Computed values

According to r2SCAN+rVV10, ferroelectric orthorhombic (Pca2_1) Hf0.5Zr0.5O2(111) sandwiched between short-circuited Rh(111) electrodes (6 cation planes thick, ordered alloy, fcc Rh strained to fit the film, abrupt single-domain model, polarization counted from cubic fluorite, with 1/2 N added for each outermost cation at its top interface, polarized toward the top interface, at the interface that the polarization points toward) (remark: not checked against measurements) has an areal density of contacts from the film's N to the electrode's Rh of 13.3 per nm², a shortest length of contacts from the film's N to the electrode's Rh of 1.89 Å, a mean length of contacts from the film's N to the electrode's Rh of 1.98 Å, an areal density of contacts from the film's O to the electrode's Rh of 6.6 per nm², a shortest length of contacts from the film's O to the electrode's Rh of 2.17 Å and a mean length of contacts from the film's O to the electrode's Rh of 2.18 Å.